Calculated properties

Crystal	Symmetry	Theory	Remark	Mean atomic volume [Å³/atom]
Cr1 N6 Zr5	C2/m	SevenNet-0 (machine-learned potential)	not the ground state	11.9